Compound, Case, Functional, Remark, "Relaxation energy in charge state 0, from the equilibrium geometry of charge state -1 [eV]", "Huang–Rhys factor in charge state 0, starting from the geometry of charge state -1", "ħω_eff, charge state q = 0, along the 0/-1 configuration coordinate [meV]", "Relaxation energy in charge state -1, from the equilibrium geometry of charge state 0 [eV]", "Huang–Rhys factor in charge state -1, starting from the geometry of charge state 0", "ħω_eff, charge state q = -1, along the 0/-1 configuration coordinate [meV]"
4H-SiC, "vacancy–N complex (VSi–NC), on the hexagonal site of C and the quasi-cubic site of Si, net spin 1 μB at charge 0 and 2 μB at charge -1", HSE06 hybrid DFT, may be a broken-symmetry spin state; such values missed their lab check, 0.27, 4.0, 56, 0.26, 3.9, 55